First-principles data

ωB97M(2)//PBE0-D3(BJ) predicts that the gas-phase reaction AlH2(CH3) → AlH + CH4 (remark: the same calculation in ωB97M-V missed its lab check on main-group barriers) has a ΔH‡_298 (single step) of 318.7 kJ/mol.